First-principles data

PBEsol gives TiMoN2 (P-3m1) a minimum optical phonon frequency ω_min at the Γ point (imaginary modes negative) of 234.6 1/cm.